Calculations on the recoil ejection of Cl from the surface of initially unterminated α-Al2O3(0001) carrying O-to-2 Cl replacements at 2.9 per nm² (7.816 eV Cl recoil perpendicular to and away from the surface, site 0.24 Å below the outermost atom, 2 Cl–Al surface bonds, cell area 1.37 nm², 0 K, one run) with r²SCAN molecular dynamics (remark: the fragment may still share charge with the slab where its flight was stopped) yield a normal component of the Cl kinetic energy after 8.36 fs of 6.81 eV, a normal component of the Cl kinetic energy after 17.72 fs of 5.22 eV, a normal component of the Cl kinetic energy after 26.6 fs of 4.07 eV, a normal component of the Cl kinetic energy after 38.8 fs of 3.03 eV, a normal component of the Cl kinetic energy after 52.81 fs of 2.37 eV and a normal component of the Cl kinetic energy after 65.7 fs of 2.03 eV.

Calculations on the vapor-phase ligand metathesis of NbH3Cl2 with BH3 giving NbH4Cl and BH2Cl with collision-limit rate theory on r²SCAN-D4//ωB97X-D3(BJ) (remark: not checked against measurements; no saddle was found, and the real rate may be far lower; the pair may be trapped as a complex) yield a common logarithm of an upper bound on the second-order rate coefficient in cm³ molecule⁻¹ s⁻¹ at 100 °C in the infinite-pressure limit of -24.3, a common logarithm of an upper bound on the second-order rate coefficient in cm³ molecule⁻¹ s⁻¹ at 200 °C in the infinite-pressure limit of -20.9, a common logarithm of an upper bound on the second-order rate coefficient in cm³ molecule⁻¹ s⁻¹ at 300 °C in the infinite-pressure limit of -18.6 and a common logarithm of an upper bound on the second-order rate coefficient in cm³ molecule⁻¹ s⁻¹ at 400 °C in the infinite-pressure limit of -17.0.

With HSE06 on r²SCAN geometries, we obtain for an O atom (bonded to 2 In and 1 Ga; 3.83 Å from the defect) at interstitial H (charge +1; as a hydroxyl; nearest metals Ga at 2.5 Å, In at 2.7 Å, In at 2.8 Å, Ga at 3.1 Å and In at 3.1 Å) in indium gallium oxide (amorphous, 2 In per 1 Ga) (remark: such values missed their lab check; a learned potential made the glass; includes a lasting rearrangement of the glass) an electric quadrupole coupling constant C_Q of the O-17 nucleus of 4.78 MHz.

With PBEsol on HSE06 geometries, we obtain for Pd_Zr in monoclinic zirconia (charge -3, spin 1/2, about C1 symmetry, nucleus: Zr with 7 O at 2.06 to 2.32 Å, 2.93 Å from the atom with the most spin) (remark: not checked against measurements) a ⁹¹Zr nuclear quadrupole coupling constant (NQCC) of 17.6 MHz.

With B3LYP-D4/C-PCM, we obtain for the TS1 structure on the aqueous-phase pathway for Si–O scission of Si(OSiH3)2(OH)-OSiH3 (a molecular model of SiO2) by the NH2O⁻ anion (3 further explicit waters, etchant at 1 mol/L, associative path; at this point: Si-O forms and 2 H transfers) a modulus of the imaginary frequency ωi of 123 cm^-1.

With B3LYP-D4/C-PCM, we obtain for the second intermediate in the aqueous cleavage of the Si-O bond of Si-OH at a corner of the cage Si4O6, whose other corners bear H (a cluster model of SiO2) by water (helped by H3PO4) (3 further explicit waters, etchant at 1 mol/L, associative path; at this point: adduct) (remark: a structure keeps a stray imaginary mode) an internuclear distance of the scissile Si–O bond to the leaving group of 1.662 Å.

With r²SCAN molecular dynamics, we obtain for the recoil ejection of Cl from the surface of initially bare Mo(100), then modified (added Cl: 20.2 per nm²) (kick along the outward normal to the Cl atom, which has 1 Cl-Mo bond to the surface and lies 2.27 Å below the highest atom, 0.79 nm² cell at 0 K, one trajectory after a recoil of 5.484 eV) a potential energy gain after 9.64 fs of 0.38 eV, a potential energy gain after 20.11 fs of 0.62 eV, a potential energy gain after 30.98 fs of 0.92 eV, a potential energy gain after 42.61 fs of 1.50 eV, a potential energy gain after 53.04 fs of 1.87 eV and a potential energy gain after 66.41 fs of 2.29 eV.

With r²SCAN+rVV10, we obtain for the reaction H* + H* → H2(g) (recombinative desorption) at two bonded surface atoms (Ga-H and N-H) on otherwise clean GaN(10-10), with one Mg atom in the nearest like top site that isn't bonded to the site (1.32 nm² cell) (remark: this method missed its lab check on barriers) an activation energy barrier (Ea) of 2.33 eV and an energy barrier of the reverse surface reaction, from adsorbed products of 0.70 eV.

With HSE06 ΔSCF on r²SCAN+rVV10 geometries, we obtain for a C atom (in C4H10Al; bonded to 3 H and C; C-C 1.54 Å) of reacted AlEt3 (split into C4H10Al (on Al and N) and C2H5 (on Al)) on bare AlN (10-10) substrate (adsorption density 1.08 nm⁻²) (remark: its lab check passed, but had no case like this; other products may be lower) a C 1s binding energy (referenced to the vacuum level of the adsorbate-free surface, calibrated to one measured line) of 290.36 eV.

With PBEsol on rescaled r²SCAN geometries (VASP), we obtain for Cu in an interstitial site at the coherent twin boundary with (111) twin plane in boron arsenide in F-43m (twinned by rotation, not reflection, net charge +1) (remark: not checked against measurements; uncertain by about 0.005 eV from the potential step across the fault) a minimum segregation energy over sites in the planar fault, for the side of the polar fault on which the defect has the lower energy, negative if bound to the fault of 0.007 eV and a minimum segregation energy over sites near the planar fault, for the side of the polar fault on which the defect has the lower energy, negative if bound to the fault of -0.008 eV.

With hybrid DFT (HSE06), we obtain for Cl_O in cuprous oxide in Pn-3m (M_tot = 1 μ_B at q = 0, M_tot = 0 μ_B at q = -1, metastable state at q = 0) (remark: it has rearranged away from the named sites; one charge is never the lowest (negative U); one vibration describes it poorly; from an extrapolated curve; such barriers missed their lab check, and real ones can be far lower) a classical barrier for hole capture at charge state -1 (configuration-coordinate diagram) of 0.70 eV.

With DD-r²SCAN, we obtain for Al on Si's site next to Au on Si's site in diamond cubic Si in Fd-3m (in its lowest form at each charge) a relaxation volume in charge state +1 with the Fermi level at the valence band maximum of 7.5 Å³, a relaxation volume ΔV_rel of the +1 charge state, Fermi energy at the conduction band edge of 4.8 Å³, a minimum dE_f/dε over defect orientations for biaxial tensile strain in the (001) plane, q = +1, EF at the VBM of -94 meV/%, a (dE_f/dε_∥)_max over orientations, (001) biaxial strain, tension positive, q = +1, EF = E_VBM of -41 meV/%, a strain derivative of the defect formation energy for uniaxial stress along [110] (tensile strain positive), charge state +1, EF at the VBM, minimum over defect orientations of -100 meV/% and a maximum strain derivative of the defect formation energy over orientations, uniaxial tension along [110], charge state +1, Fermi level at the VBM of 11 meV/%.